{"compound": "rock salt GaN with Mg on 8.33% of the cation sites and Ti on 8.33% of the cation sites", "system": "stress-free, one quasi-random Ga40Mg4Ti4N48 cell", "method": "LDA", "remark": "not checked against measurements", "lattice constant a [Å]": 4.194}